gas-phase dissociation Zn(EtCp) → Zn + EtCp; B2GP-PLYP-D3(BJ)//ωB97X-D3(BJ) (remark: not checked against measurements); BDE(0 K): 0.65 eV
InGaZnO4 (amorphous, 6.9 surface OH per nm²), Cl atom (in Cl3Si; bonded to Si; one of 3 alike) of reacted SiCl4 (split into Cl3Si (on O) and Cl (on Ga)), θ = 0.86 nm⁻²; r2SCAN on r2SCAN+rVV10 geometries (remark: one small patch, and a learned potential made the glass; the surface is metastable, as it has a lower form; other products may be lower); ground-state Bader charge of Cl: -0.74 e; Q_Bader of Cl (final state, incl. core-hole charge): 0.01 e; Bader electron gain ΔN of the adsorbate in response to core ionization (overestimates the transferred charge): 0.15; highest minus lowest initial-state Cl 2p3/2 core-level shift (CLS) among like atoms: 0.21 eV